Simulation summary

Compound & Symmetry & Case & Functional & e-ph resistivity at 300 K (I ∥ ab) [μΩ cm] & Phonon-limited resistivity along the c axis at 300 K [μΩ cm] & Total EPC strength λ & Electron mean free path λ (300 K) [nm] \\
\hline
BaMgAl3 & I-4m2, No. 119 & - & r2SCAN meta-GGA & 18.86 & 43.22 & 0.309 & 10.55 \\
YCu3P & I4mm, No. 107 & at the lattice parameters of YRh3P & DFT (PBEsol) & 19.87 & 14.15 & 0.326 & 8.021 \\
Hf2Ag & I4/mmm, No. 139 & at the lattice parameters of Ti2Ag & r2SCAN meta-GGA & 19.59 & 13.58 & 0.377 & 8.611 \\
MoRu3 & I4/mmm, No. 139 & - & DFT (PBEsol) & 13.78 & 11.66 & 0.641 & 5.556 \\